DFT results

## YHO (P4/nmm)
r²SCAN results
ΔE$_{f}$: -2.49 eV per atom

## Al$_{2}$GaBC$_{3}$ (P6$_{3}$cm)
r²SCAN results
ΔE$_{f}$: -0.03 eV per atom

## SnSbTe (P3m1)
r²SCAN results
ΔE$_{f}$: -0.16 eV per atom

## OsPS (P2$_{1}$/c)
r²SCAN results
ΔE$_{f}$: -0.64 eV per atom

## NaAg3S2 (Fd-3m)
r²SCAN results
ΔE$_{f}$: -0.46 eV per atom

## BiPd$_{5}$ (P$\bar{6}$2m)
r²SCAN results
ΔE$_{f}$: -0.19 eV per atom

## SnSiTe$_{5}$ (I$\bar{4}$)
r²SCAN results
ΔE$_{f}$: -0.01 eV per atom

## W$_{3}$Nb (Fm$\bar{3}$m)
r²SCAN results
ΔE$_{f}$: -0.06 eV per atom

## MgNa$_{2}$GeS$_{4}$ (I$\bar{4}$2m)
r²SCAN results
ΔE$_{f}$: -1.13 eV per atom

## ScMoC2 (P63/mmc)
r²SCAN results
ΔE$_{f}$: -0.45 eV per atom

## CoV$_{3}$Si$_{4}$ (R3)
GGA-PBEsol results
ΔE$_{f}$: -0.52 eV per atom

## IrBaN (P4$_{2}$/mmc)
r2SCAN+D3 results
ΔE$_{f}$: -0.67 eV per atom

## Rb3TaO4 (Pmmn)
r²SCAN results
ΔE$_{f}$: -2.41 eV per atom

## NbNdO$_{4}$ (P2$_{1}$/c)
r²SCAN results
ΔE$_{f}$: -3.36 eV per atom

## LuBC (Cmcm)
GGA-PBE results
ΔE$_{f}$: -0.47 eV per atom

## InTi$_{4}$MgC$_{2}$ (P$\bar{6}$m2)
r²SCAN results
ΔE$_{f}$: -0.65 eV per atom

## Li3Pt3H4 (P2/m)
r²SCAN results
ΔE$_{f}$: -0.47 eV per atom